DFT results

Crystal & Symmetry & Functional & Mean Bader basin volume V$_{Bader}$ of Hf [Å³] & Mean Bader basin volume V$_{Bader}$ of Zn [Å³] \\
\hline
HfZn$_{8}$ & I4/mmm, no. 139 & r²SCAN & 15.3 & 14.9 \\